## Bi2In2GaSbSe9 (space group #8)
r2SCAN+D3(BJ) results
remark: doubtful: the cell and its end members may not have kept one structure
energy of mixing from Bi2In2Sb2Se9 and Bi2In2Ga2Se9 in the C2/m structure: 0.086 meV/atom

## HfZrCoNi (space group #38), (110) slab, 7.6 Å thick
vdW-DF2 results
work function: 3.7 eV

## La2IrAu3Ga4 (space group P-4m2), neutral Au-on-Ga antisite (site 2 of 3), 30-atom cell, from the pure elements
r²SCAN results
defect formation energy: 0.6 eV

## Co2PdNi (space group #187)
EAM (force field) results
bulk modulus: 173 GPa

## ordered WSe0.5Te1.5 (space group #11), two-dimensional crystal, number of layers: 2
HSE06 results
ionization energy: 4.8 eV

## BeZnSe2 (space group Pmc21), (010) surface, 13.2 Å film
HSE06 results
ionization energy: 6.2 eV

## W4S6TeSe (space group Pm)
r2SCAN+D3(BJ) results
hole mass (harmonic mean over directions): 0.768 m_e
shear modulus (Hill average): 40.73 GPa
Young's modulus (Hill average): 98.74 GPa
energy of mixing from W2S3Se and W2S3Te in the P2/m structure: 2.680 meV/atom
Poisson's ratio (Hill average): 0.212

## CaP2N4 (space group #9)
BEEF-vdW results
calculated widest gap near the Fermi level: 3.722 eV
calculated gap between filled and empty levels: 3.722 eV

## HgGa2Se3Te (space group P1), neutral Te vacancy, 35-atom cell, from the pure elements
MACE-MPA-0 (machine-learned potential) results
defect formation energy: 1.6 eV

## BaZn2Al (space group #160), (11-20) slab, 6.5 Å thick
rMS-RPBEl results
remark: doubtful: it includes the strain energy of another functional's geometry
surface energy: 0.6 J/m2

## Mg4MnPd5 (space group P4/mmm)
r2SCAN+rVV10 results
remark: not the ground state
net moment: 0.5 μB/atom

## MoVTe4 (space group #8), two-dimensional crystal, layer count 1
r²SCAN results
remark: doubtful
work function: 4.9 eV